Simulation summary

formula & space group & case & functional & remark & result \\
\hline
tetragonal V$_2$MoPd & P4/mmm & - & PET-OMAD-S (machine-learned potential) & - & bulk modulus B$_0$ 205 GPa \\
B19 WIr & Pmma & - & LDA & - & N(E) within ~0.2 eV of E$_F$ 0.615 states/eV per atom; Fermi-surface average of v$_F$ 5.879 10⁵ m/s \\
wolframite InTaO$_4$ & P2/c & rhenium-on-tantalum substitution, 1 in every 4 substituted & LDA & doubtful: it includes the strain energy of another functional's geometry & ΔE$_{sub}$ 6.1 eV \\
tetragonal Hf$_2$WGa$_2$(100) surface & P4/mbm & t$_{film}$ = 13.8 Å & PBEsol & - & electron work function 4.1 eV \\